| compound | space group | system | method | refractive index at 589 nm, if that lies below the direct gap | birefringence at 589 nm, if that lies below the direct gap |
|---|---|---|---|---|---|
| K4TaSe4F | P-43m | gap: G0W0, wavelength: 589, thickness: 500 | r2SCAN with independent particles and G0W0's gap, at 589 nm | 1.91 | 0.000 |
| CsInTe2 | I4/mcm | gap: HSE06, wavelength: 589, thickness: 500 | r2SCAN+rVV10 with independent particles and HSE06's gap, at 589 nm | 2.76 | 0.302 |
| SrCaSi$_{2}$N$_{4}$ | No. 82 | gap: HSE06, wavelength: 589, thickness: 500 | r2SCAN with independent particles and HSE06's gap, at 589 nm | 2.14 | 0.043 |
| CaSnSiS4 | Pnma | gap: HSE06, wavelength: 589, thickness: 500 | r2SCAN with independent particles and HSE06's gap, at 589 nm | 2.52 | 0.043 |
| Na$_{4}$ZnPCl$_{3}$ | No. 194 | gap: HSE06, wavelength: 589, thickness: 500 | r2SCAN with independent particles and HSE06's gap, at 589 nm | 2.12 | 0.429 |
| Ca$_{2}$BN$_{2}$Cl | No. 166 | gap: own, wavelength: 589, thickness: 500 | r2SCAN with independent particles and r2SCAN's gap, at 589 nm | 1.95 | 0.188 |
| double perovskite Ba$_{2}$ZnMoO$_{6}$ | - | gap: HSE06, wavelength: 589, thickness: 500 | r2SCAN with independent particles and HSE06's gap, at 589 nm | 2.34 | 0.000 |
| Li$_{2}$BAsO$_{4}$ | No. 9 | gap: HSE06, wavelength: 589, thickness: 500 | r2SCAN with independent particles and HSE06's gap, at 589 nm | 1.63 | 0.109 |
| B$_{3}$AsSe$_{3}$S$_{3}$ | No. 205 | gap: HSE06, wavelength: 589, thickness: 500 | r2SCAN with independent particles and HSE06's gap, at 589 nm | 2.27 | 0.000 |
| CsLuF$_{4}$ | No. 14 | gap: own, wavelength: 589, thickness: 500 | r2SCAN with independent particles and r2SCAN's gap, at 589 nm | 1.53 | 0.017 |
| SrCaTi$_{2}$O$_{6}$ | No. 26 | gap: HSE06, wavelength: 589, thickness: 500 | r2SCAN+rVV10 with independent particles and HSE06's gap, at 589 nm | 2.29 | 0.023 |
| Y$_{2}$O$_{2}$(O$_{2}$) | No. 12 | gap: HSE06, wavelength: 589, thickness: 500 | r2SCAN+rVV10 with independent particles and HSE06's gap, at 589 nm | 1.94 | 0.152 |
| BaBO$_{2}$(OH) | No. 14 | gap: HSE06, wavelength: 589, thickness: 500 | r2SCAN with independent particles and HSE06's gap, at 589 nm | 1.72 | 0.120 |
| antifluorite Li2S | Fm-3m | gap: HSE06, wavelength: 589, thickness: 500 | r2SCAN with independent particles and HSE06's gap, at 589 nm | 1.99 | 0.000 |
| Cs$_{2}$NaGaP$_{2}$ | No. 72 | gap: HSE06, wavelength: 589, thickness: 500 | r2SCAN with independent particles and HSE06's gap, at 589 nm | 2.84 | 0.271 |
| Li3AgS2 | Ibam | gap: HSE06, wavelength: 589, thickness: 500 | r2SCAN+rVV10 with independent particles and HSE06's gap, at 589 nm | 2.28 | 0.025 |